First-principles data

Formula & Space group & Case & Method & Remark & Distance from the Ga atom to its nearest neighbour, O (charge +3) [Å] & Displacement of the Ga atom from the lattice site (charge +3) [Å] \\
\hline
YAG (Y$_{3}$Al$_{5}$O$_{12}$) & Ia$\bar{3}$d & Ga$_{Y}$ & HSE06 hybrid DFT & this charge state isn't settled & 1.92 & 0.69 \\